Simulation summary

Li2CuSn (F-43m) by rSCAN => density of electronic states g(E) within roughly 0.4 eV on either side of the Fermi level 0.249 states/eV per atom
NbWSe4 (P-6m2), neutral vacant Se site (VSe) (next to 3 W), 24-atom supercell by DFT (r2SCAN) (remark: doubtful) => density of electronic states g(E) within roughly 0.4 eV on either side of the Fermi level 0.457 states/eV per atom
beta′-CuZn, Fe at the Cu position (FeCu), 6.25% Fe-doped by DFT (PBEsol) => density of electronic states g(E) within roughly 0.4 eV on either side of the Fermi level 0.291 states/eV per atom, spin polarization around the Fermi energy -12.07 %, total spin magnetic moment of the cell 1.348 μ_B, largest on-site spin moment 1.850 μ_B
BaSrTi2Te6 (P-6m2) by LAK => density of electronic states g(E) within roughly 0.4 eV on either side of the Fermi level 0.380 states/eV per atom
PdSe2 (Pa-3), Cu substituting for Pd, 1 in 8 by DFT (PBE) => density of electronic states g(E) within roughly 0.4 eV on either side of the Fermi level 0.560 states/eV per atom
Ti8Si5Ge3 (P2/m), neutral Ge vacancy (site 1 of 2), 32-atom cell by DFT (r2SCAN) => density of electronic states g(E) within roughly 0.4 eV on either side of the Fermi level 0.586 states/eV per atom
RbAu4In6 (P-6m2), neutral In vacancy (11-fold site), 33-atom cell by DFT (r2SCAN) (remark: doubtful) => density of electronic states g(E) within roughly 0.4 eV on either side of the Fermi level 0.337 states/eV per atom
Ti4Si3Ge (Fmmm), Sb substituting for Ge, 1 in 4 by DFT (PBEsol) => density of electronic states g(E) within roughly 0.4 eV on either side of the Fermi level 0.638 states/eV per atom
Ga3N2P (P6_3mc) by DFT (PBE) => density of electronic states g(E) within roughly 0.4 eV on either side of the Fermi level 0.066 states/eV per atom
Zr2TiPdSi4 (Pm), Ga at the Si position (GaSi) (site 2 of 4), 6.25% Ga-doped by DFT (PBEsol) => density of electronic states g(E) within roughly 0.4 eV on either side of the Fermi level 0.570 states/eV per atom
AgCuSn (I4/mmm), Zn substituting for Sn, 25% Zn by DFT (LDA) => density of electronic states g(E) within roughly 0.4 eV on either side of the Fermi level 0.348 states/eV per atom
CaAl2CGe (P3m1), neutral vacant Ca site (VCa), 30-atom supercell by DFT (PBE) => density of electronic states g(E) within roughly 0.4 eV on either side of the Fermi level 0.175 states/eV per atom